ordered Sr₀.₂Ca₀.₈O (C2/m, #12) / rigid-ion Morse (force field) / Voigt–Reuss–Hill shear modulus 59.34 GPa / Hill Young's modulus EH 150.4 GPa / isotropic Poisson ratio (VRH) 0.268 / polycrystalline P-wave velocity 6.993 km/s / S-wave velocity of the polycrystalline material 3.939 km/s / Debye temperature ΘD from the average sound velocity 538.3 K
Hf₈NiAu₃ (P4/mmm, #123) / r2SCAN meta-GGA / enthalpy of formation -0.43 eV/atom